Formula, Symmetry, Functional, E_f [eV per atom]
Fe1 O6 Sr2 Y1, "P21/c, No. 14", r2SCAN+U, -2.71